AsGa$_{2}$N (No. 115) / PET-OMat-S (machine-learned potential) / energy of mixing from GaAs and GaN in the F-43m structure 300.8 meV/atom